MS0 gives KTlIn₂F₄ (space group #6) (remark: doubtful: the cell and its end members may not have kept one structure) a KTl₃F₄–KIn₃F₄ mixing energy (Pm endmembers as reference) of -14.65 meV per atom.